First-principles data

Q: What does ωB97M-V/SMD//B3LYP-D4 give for the intermediate in the aqueous oxidation of the Ge-H bond of Ge(SiH3)2(OH)-H (a cluster model of SiGe) by H2O2 (3 further explicit waters, etchant at 1 mol/L, multistep oxidation; at this point: adduct)?
A: The Wiberg bond index (WBI) for the Ge-H bond to the departing group is 0.92, the IAO-derived charge of the germanium center is 0.48 e and the IAO charge q(H) of the leaving atom is -0.10 e.

Task: estimate the ωB97M-V/SMD//B3LYP-D4 result for the transition state in the aqueous oxidation of the Ge-H bond of GeH3-H by H2O2 with HF (3 further explicit waters, etchant at 1 mol/L, its parts already together, one-step oxidation; at this point: Ge-O forms, H-O forms, Ge-H breaks and O-O breaks) (remark: probably too high, as this functional overestimates saddles with a long O-O bond).
Answer: Wiberg bond index (WBI) for the Ge-H bond to the departing group 0.63, IAO-derived charge of the germanium center 0.49 e, IAO charge q(H) of the leaving atom 0.02 e and Wiberg bond order of the Ge–O bond being formed 0.13

Q: What does ωB97M-V/SMD//B3LYP-D4 give for the transition state in the aqueous oxidation of the Ge-H bond of GeH2(SiH3)-H (a cluster model of SiGe) by H2O2 with HCl (3 further explicit waters, etchant at 1 mol/L, its parts already together, one-step oxidation; at this point: Ge-O forms, H-O forms, Ge-H breaks and O-O breaks) (remark: probably too high, as this functional overestimates saddles with a long O-O bond)?
A: The Wiberg bond index (WBI) for the Ge-H bond to the departing group is 0.69, the IAO-derived charge of the germanium center is 0.30 e, the IAO charge q(H) of the leaving atom is -0.01 e and the Wiberg bond order of the Ge–O bond being formed is 0.11.

Task: estimate the ωB97M-V/SMD//B3LYP-D4 result for the transition state in the aqueous cleavage of the Ge-H bond of Ge(SiH3)3-H (a cluster model of SiGe) by water (helped by H3PO4) (3 further explicit waters, etchant at 1 mol/L, direct path with no adduct; at this point: Ge-O forms, Ge-H breaks and H transfer).
Answer: Wiberg bond index (WBI) for the Ge-H bond to the departing group 0.32, IAO-derived charge of the germanium center 0.13 e, IAO charge q(H) of the leaving atom -0.14 e and Wiberg bond order of the Ge–O bond being formed 0.25